Simulation summary

We ran r²SCAN+rVV10 on Pd2Si3Ge (Pn-3m, no. 224) and found that its electronic DOS in a window of about ±0.4 eV centered on the Fermi energy is 0.284 states/eV per atom. When Pd5Cu4 (I4/mmm, no. 139) ((100) in-plane biaxial strain of -2%) is calculated with LDA, the electronic DOS in a window of about ±0.2 eV centered on the Fermi energy is 0.774 states/eV per atom. When In5Ga3Te8 (P3m1, no. 156) is calculated with PBEsol (remark: doubtful: the gap is so narrow that the bands may be inverted), the conduction-band effective mass is 0.07 m₀. When NbMn2Ga (Fm-3m, no. 225) is calculated with BEEF-vdW, the formation enthalpy is -0.19 eV/atom. We ran MACE-MPA-0 (machine-learned potential) on MgScTa (I4mm, no. 107) and found that its formation enthalpy is 0.11 eV/atom. We ran r2SCAN on MnIn (P4/mmm, no. 123) and found that its bulk modulus K is 54 GPa. When Ca3Cu2O4Cl2 (I4/mmm, no. 139) ((100) in-plane biaxial strain of +2%) is calculated with r2SCAN, the electronic DOS in a window of about ±0.4 eV centered on the Fermi energy is 0.144 states/eV per atom, the strain energy E_s is 3.856 meV atom⁻¹ and the avg. in-plane stress (+ = tension) is 2.320 GPa. When Na3NbO8 (I-42m, no. 121) is calculated with vdW-DF3-opt2, the average volume per atom is 12.3 Å3/atom. We ran HSE06 on TiMo2Al2 (P4/mbm) (-3.6% biaxial strain in the (110) plane, other dimensions held) and found that its theoretical E_gap is 0.00 eV. We ran PBEsol on Hf5Os4Co (P4/mmm, no. 123) ((001) in-plane biaxial strain of -1.5%) and found that its relative change in the (001) interplanar spacing is 1.221 %. We ran r2SCAN on MoIr3Co2 (P-6m2, no. 187) and found that its D_calc is 16.12 g cm⁻³, its mean nearest-neighbour distance is 2.620 Å, its unit-cell edge length a is 2.716 Å, its unit cell dimension c is 12.74 Å and its ⟨d⟩ from the Ir site to its 12 NNs is 2.678 Å. We ran PET-OMAD-S (machine-learned potential) on Cu4Ge2Se3S3 (Pm) and found that its energy difference ΔE with respect to the Pmm2 arrangement having 56% dissimilar-atom pairs is 117.4 meV atom⁻¹. We ran PBEsol on TaNb5W4Mo2 (I4mm, no. 107) and found that its average volume per atom is 16.4 Å3/atom. We ran MACE-MPA-0 (machine-learned potential) on Pb3Be2S5 (I4/mmm, no. 139) (remark: doubtful: it relaxed to a cell whose proportions differ from the given one's by over 8%) and found that its formation enthalpy is -0.38 eV/atom. When Cd3MnTe4 (R3m, no. 160) (alternating spin-up and spin-down (10-10) planes) is calculated with LDA (remark: doubtful: it includes the strain energy of another functional's geometry), the total energy relative to the ferromagnetically initialized calculation is -102.8 meV per Mn atom. We ran PBEsol on In2AlAs3 (P-3m1, no. 164) (remark: doubtful) and found that its electronic DOS in a window of about ±0.2 eV centered on the Fermi energy is 0.482 states/eV per atom.